Calculated properties

compound; symmetry; case; theory; remark; result
Mg3Zn3SSe5; P3m1; -; PBEsol; -; hole effective mass mh* harmonically averaged over directions 0.429 m0
Cs2RbAsBr6; Fm-3m; -; PBEsol; -; hole effective mass mh* harmonically averaged over directions 0.981 m0
AlNbO4; P21; -; PBEsol+U; doubtful; hole effective mass mh* harmonically averaged over directions 2.464 m0
Zn3S2Se; Cm; -0.8% uniaxial strain along [100]; r2SCAN; -; "hole effective mass mh* harmonically averaged over directions 0.422 m0; strain energy per atom 0.396 meV atom⁻¹; σ (uniaxial, tension positive) -0.722 GPa"
ordered Sn0.25Ge0.75S; Pm; -; PBE; -; hole effective mass mh* harmonically averaged over directions 0.442 m0
GaAlInB5N8; Pm; -2.25% biaxial strain in the (001) plane, other dimensions held; GLLB-SC; -; hole effective mass mh* harmonically averaged over directions 1.270 m0
chalcopyrite BeGeAs2; -; -; r2SCAN; -; "hole effective mass mh* harmonically averaged over directions 0.189 m0; m.p. 1360 K"
K5LiS3; P-62m; -; r2SCAN; doubtful; hole effective mass mh* harmonically averaged over directions 6.382 m0
TiSi3C4; P3m1; -4.5% uniaxial strain along [11-20], other dimensions held; GFN1-xTB (tight binding); -; "hole effective mass mh* harmonically averaged over directions 1.278 m0; strain energy per atom 27.30 meV atom⁻¹; σ (uniaxial, tension positive) -17.71 GPa"
Hf8O13; R-3; -1.6% biaxial strain in the (10-10) plane; PBE; doubtful; "hole effective mass mh* harmonically averaged over directions 0.599 m0; strain energy per atom 5.306 meV atom⁻¹"
CsCu2Cl3; Cmcm; +4.5% biaxial strain in the (001) plane; PBE; -; hole effective mass mh* harmonically averaged over directions 3.620 m0
Zn5SSe2Te2; R3m; +2.4% uniaxial strain along [11-20]; PBE; doubtful: the differences between the cells may be largely numerical noise or rounding; hole effective mass mh* harmonically averaged over directions 0.192 m0
CsGeBrI2; P4/mmm; -; PBEsol; doubtful: the gap is so narrow that the bands may be inverted; hole effective mass mh* harmonically averaged over directions 0.029 m0
spinel CdIn2O4; -; -; r2SCAN; -; hole effective mass mh* harmonically averaged over directions 1.795 m0
ordered Sc0.5In0.5N; P4/mmm; -; WC+SOC; doubtful; hole effective mass mh* harmonically averaged over directions 0.530 m0
InGaAsCl; R3m; -; rev-vdW-DF2; -; hole effective mass mh* harmonically averaged over directions 0.277 m0